Computed values

4H-silicon carbide, defect pair of a S-for-C substitution and a vanadium-for-Si substitution, 4H, charge +1, spin 1, on quasi-cubic C and Si sites, C3v symmetry by r2SCAN on HSE06 geometries -> integrated spin density summed over all C sites 0.09 electrons, integrated spin density summed over all S sites 0.04 electrons, integrated spin density summed over all Si sites 0.16 electrons, integrated spin density summed over all V sites 1.71 electrons
m-zirconia, C(O)-Ti(Zr) pair, +1 charge state, spin-1/2, at the O site with 3 Zr neighbors at an average distance of 2.09 Å, near-C1 symmetry by PBEsol on HSE06 geometries (remark: this charge is never the stable one) -> integrated spin density summed over all C sites 0.51 electrons, integrated spin density summed over all O sites 0.27 electrons, integrated spin density summed over all Ti sites 0.14 electrons, integrated spin density summed over all Zr sites 0.08 electrons
C (Fd-3m), Ge on C's site next to N on C's site, charge 0, spin 1/2, about Cs symmetry by HSE06 -> integrated spin density summed over all C sites 0.81 electrons, integrated spin density summed over all Ge sites 0.00 electrons, integrated spin density summed over all N sites 0.19 electrons